PBEsol predicts that neutral antisite gallium on the arsenic sublattice (GaAs) in Ga4N2AsSb (P-4m2, tetragonal) (cell size N_atoms = 32) (remark: doubtful) has a density of states within about 0.4 eV of the Fermi level of 0.256 states/eV per atom.
PET-OMat-S (machine-learned potential) predicts that W3RuIr2 (P4/mmm, tetragonal) has a bulk modulus of 318 GPa.